Calculations on an ordered monolayer of the carboxylic acid C13H10O2 (R-COOH → RCOO* + H*, R = biphenyl-4-yl, H* on a surface anion) on uncoated wurtzite-phase ZnO (10-10) (3.98 molecules/nm², 2 per cell) with optB88-vdW on rev-vdW-DF2 geometries (remark: this kind of calculation missed its lab check; such changes were mostly too negative) yield a surface-dipole contribution to the work function change on coating (vacuum-level step, no band bending) of -1.29 eV.

With LDA on r²SCAN+rVV10 geometries, we obtain for a parallel-plate capacitor of wurtzite-type Al0.67Sc0.33N(0001) with both Pt(111) plates grounded (8 cation planes thick, ordered alloy with zigzag chains of the rarer cation, fcc Pt strained to fit the film, abrupt single-domain model, with W in place of the metal of the electrode's first plane at its top interface) (remark: not checked against measurements; an electrode reconstructed; such voltages were far off in lab checks, mostly with the wrong sign) a top-minus-bottom electron barrier asymmetry at D = 0, expressed as a voltage of -0.81 V.